First-principles data

When Ta3ZrW2 (P4/mmm) (+3% uniaxial strain along [001]) is calculated with LDA, the volume is 17.5 Å³/atom.

When MgHf2Rh (P4mm) (at 6 GPa) is calculated with r2SCAN, the volume is 18.1 Å³/atom.